DFT results

gas-phase electron-impact dissociative ionization e + Ni(CO)₃(OH₂) → Ni(CO)₂(OH₂)⁺ + CO + 2e by B2GP-PLYP-D3(BJ)//ωB97X-D3(BJ) (remark: not checked against measurements; the double hybrid and the other functionals disagree) → minimum energy thermochemically required for the reaction at 0 K 9.77 eV
pristine W(110), ordered monolayer of the sulfonic acid C6H6O3S (R-SO3H → RSO3* + ½ H2, R = phenyl), areal density 4.72 nm⁻², 2-molecule supercell by optB88-vdW on rev-vdW-DF2 geometries (remark: not checked against measurements; noisy by about 0.05 eV) → Φ_bare 5.05 eV
TiP2 in Pnma, r2SCAN structure, axes b < a < c by r2SCAN + Boltzmann transport with a constant mean free path (remark: this method missed its lab check; so anisotropic that a polycrystal's value can lie far from the mean) → n_H(295 K) from the magnitude of the mean Hall coefficient 0.508 ×10²² cm⁻³, ratio of Hall mobility to mean free path (in nm) at 295 K 3.12 cm² V⁻¹ s⁻¹
the reaction cyclo[C(CH2CH3)(SiI2)CHCHCHCH]* → cyclo[C(CH2CH3)(SiI)CHCHCHCH]* + I* on Ni/Si-terminated NiSi(111) by harmonic transition-state theory on optB88-vdW//rev-vdW-DF2 (remark: the same calculation in rev-vdW-DF2 missed its lab check on barriers) → lg(k_fwd/s⁻¹) at 200 °C 12.5, lg(k_fwd/s⁻¹) at 300 °C 12.7, lg(k_fwd/s⁻¹) at 400 °C 12.9, 300 °C reverse rate constant per site at unit coverages, log10(k/s⁻¹) 8.6
Si₂H₆ on Si-terminated tetragonal MoSi₂(112) with 19.4 preadsorbed Mo atoms per nm², simulation cell of 1.24 nm² in the surface plane by optB88-vdW//rev-vdW-DF2 (remark: the same calculation in rev-vdW-DF2 missed its lab check on clean surfaces; the surface itself rearranges; the layer rearranges into a lower form than its reference; an adsorbed state may be short-lived; it may split as it lands; it binds differently on the clean surface) → change in E_ads with respect to the pristine surface (positive = less strongly bound) -2.73 eV
the aqueous cleavage of the Ge-O bond of Ge(OH)2F-OGe(OH)3 (a cluster model of GeO2) by H3PO4, 3 further explicit waters, etchant at 1 mol/L, associative path by ωB97M-V/C-PCM//B3LYP-D4 (remark: this method missed its lab check; the change with temperature is unreliable) → log10(k_Eyring/s⁻¹) per bond at 80 °C with 1 mol/L etchant 4.1, log10(k_Eyring/s⁻¹) per bond at 160 °C with 1 mol/L etchant 3.5
amorphous In-Ga-Zn-O (In:Ga:Zn = 2:3:1), O atom (bonded to 1 In and 2 Ga; 2.79 Å from the defect) at an O vacancy holding one H (charge +1; as H on metal; the missing O was bonded to 2 In and 1 Ga; nearest metals Ga at 1.7 Å, In at 2.1 Å, In at 3.3 Å, In at 3.5 Å and Ga at 3.6 Å) by LAK on r2SCAN geometries (remark: such values missed their lab check; a learned potential made the glass) → ¹⁷O quadrupole coupling C_Q (eQV_zz/h) 4.94 MHz
quartz-type germanium oxide, Ge vacancy (VGe), in the q = -4 charge state by r2SCAN → O Bader charge averaged over 2 atoms located 6.1 Å from the center of the defect -1.27 e
monoclinic ZrO₂, space group P21/c, doped with lead (6.25% of cation sites) and containing 3.12% compensating oxygen vacancies, relaxed lattice parameters and positions (zero stress), one Zr₃₀Pb₂O₆₂ SQS, no configurational averaging by HSE06 → tr(ε^S)/3 (static, relative) 21.7, smallest principal component of the clamped static dielectric tensor 18.7, intermediate principal component of the static permittivity tensor (clamped) 21.6, maximum principal value of the clamped static dielectric tensor (constant strain) 24.7
Mo(110) with one threefold-site O atom per two top-layer Mo atoms (2×1 periodicity), Hf atom (bonded to 12 C) of intact adsorbed HfCp2Me2, adsorbed at a surface density of 0.89 × 10¹⁴ per cm² by RPBE ΔSCF on r2SCAN+rVV10 geometries (remark: not checked against measurements; at best metastable, as a reacted form is lower; less sure for a transition metal in a compound) → core-level Hf 4f7/2 binding-energy shift (relative to Hf bonded to 12 C in gaseous HfCp2Me2, after adding the adsorbate-free surface's work function) -0.12 eV
SiFI₂* → SiI₂* + F* step on the Si-terminated IrSi(011) slab (axes b < a < c) by rev-vdW-DF2 (remark: this method missed its lab check) → E_a from the adsorbed reactant 0.44 eV
the gas-phase reaction CHF3 → CF3 + H by PBE0-D3(BJ) (remark: not checked against measurements) → Δ_rH(298 K) 425.0 kJ/mol, entropy change on reaction at a temperature of 298 K and a pressure of 1 bar 120 J/(mol K)
gas-phase reaction CH3CH2SH + Si(O)(OSiH3)3 → CH2CH2SH + Si(OH)(OSiH3)3, second reactant: a molecular model of a non-bridging oxygen, which is an Si-O radical; surface modeled: silica by transition-state theory with Eckart tunneling on ωB97M-V//ωB97X-D3(BJ) (remark: not checked against measurements; overstated, as the saddle lies below the reactants) → log₁₀ reaction probability per collision (100 °C, high-pressure limit) -5.7, log₁₀ reaction probability per collision (200 °C, high-pressure limit) -6.1, log₁₀ reaction probability per collision (300 °C, high-pressure limit) -6.3, log₁₀ reaction probability per collision (400 °C, high-pressure limit) -6.4
m-HfO₂(1̄11) with 2.3 terminal and 2.3 bridging OH nm⁻², after Cl substitution of 4.6 OH nm⁻², reaction OH(surface) + HCl(g) → Cl(surface) + H2O(g), lateral cell area of 1.31 nm² by HSE06//r2SCAN+rVV10 (remark: not checked against measurements) → mean energy of reaction for building up this coverage from zero -0.26 eV, mean energy of reaction for raising the coverage from 3.1 per nm² to this value -0.02 eV
reaction CH3* → CH2* + H* on tetragonal WSi2(112) by non-spin-polarized r2SCAN+rVV10//rev-vdW-DF2 (remark: the same calculation in rev-vdW-DF2 missed its lab check; these minima needn't be the lowest) → E_TS − E_min, with min the local minimum just before the transition state 1.528 eV, reverse activation energy relative to the adjacent product-side local minimum 0.158 eV
Sb substitutional at the S site of freestanding single-layer 1T-HfS₂ by rev-vdW-DF2 (remark: not checked against measurements) → charge-neutral formation energy, solid Sb and α-S references 3.35 eV
a free-standing (100) film of 12 cation layers cut from monoclinic (P21/c) ZrO2, bare by one-shot HSE06 on r2SCAN+rVV10 orbitals and geometries (remark: not checked against measurements; the k-mesh can miss a band edge) → electron affinity E_vac − E_C (bulk E_C, avg. of both faces) 3.19 eV
o-Hf₀.₅Zr₀.₅O₂ layer with a TiN(111) electrode on each side, Ti atom (bonded to 3 N at 2.05 to 2.08 Å and 1 O at 2.24 Å; in the electrode's outer plane that the polarization points away from) in a stack by PBEsol ΔSCF on r2SCAN geometries (remark: atoms' shifts narrowly missed their lab check; one small model of the interface; the stack's own moments are left out) → BE(Ti 2p3/2) from the Fermi level after calibration against a single measured line 454.98 eV, Ti 2p CLS vs. mean BE inside the electrode -0.58 eV, initial-state component of the titanium 2p chemical shift from the mean peak position inside the electrode -0.55 eV, final-state contribution to the Ti 2p core-level shift relative to the mean line inside the electrode -0.03 eV
Si–Si bond oxidation by H₂O₂ in the presence of HF in water (SiH(SiH₃)₂-SiH₃ cluster model of Si), 1 mol dm⁻³ preassociated etchant, 3 further water molecules treated explicitly, oxidation in more than one elementary step by ωB97M-V/SMD//B3LYP-D4 (remark: this method missed its lab check; the change with temperature is unreliable) → Gibbs free energy barrier at 80 °C (largest rise from the reactants or any preceding minimum) 134.4 kJ/mol, lg(k/s⁻¹) per bond from Eyring theory at 80 °C and c(preassociated etchant) = 1 mol/L -7.0
reaction Sc(MeCp)3* → Sc(MeCp)2* + (MeCp)* on Al/Sc-terminated Al3Sc(111) by rev-vdW-DF2 (remark: this method puts whole depositions too far uphill) → reaction energy for separately adsorbed reactants and products -0.78 eV
pseudomorphic Ni on Pd(111) by r2SCAN+rVV10 (remark: this method missed its lab check on wetting; the program warned about an electronic state; the slab's magnetism may be an artefact) → differential formation energy per atom of monolayer 3 (reference: unstrained bulk metal) 0.36 eV
Ge(100)-(2×1), with one H on each dimer atom, ordered monolayer of the alkene C12H7F17 (Ge-H* + R-CH=CH2 → Ge-CH2CH2R*, R = 1H,1H,2H,2H-perfluorodecyl), 3.13 molecules per nm², 2 per cell by rev-vdW-DF2 (remark: this kind of calculation missed its lab check) → monolayer height, measured from the uncoated surface's highest atom to the molecules' highest atom with H omitted 13.2 Å
LaGa₆ in P4/nbm, #125, relaxed using the r2SCAN functional by HSE06 → ρλ along the a axis at constant λ 24.3 ×10⁻¹⁶ Ω m², ρ₀λ product along c (constant mean free path approximation) 69.6 ×10⁻¹⁶ Ω m², ρ×λ figure of merit (constant mean free path, from the isotropic average of the conductivity tensor) 31.0 ×10⁻¹⁶ Ω m²
[CrCl₂(OH)(H₂O)₃] in aqueous solution, octahedrally coordinated, quartet spin state by ωB97M-V/SMD//B3LYP-D4 with no outer waters → lowest Cr–Cl Wiberg bond index 0.49, maximum Cr–Cl bond order (Wiberg) 0.50, Wiberg index for the chromium–hydroxide bond 0.67, min. Cr–O(aqua) Wiberg bond order (WBO) 0.24, highest Wiberg bond index (WBI) between Cr and a coordinated water molecule 0.31